We ran HSE06 on LuCuO2 [#194] (-1.5% (10-10) biaxial strain) and found that its calculated band gap is 3.90 eV.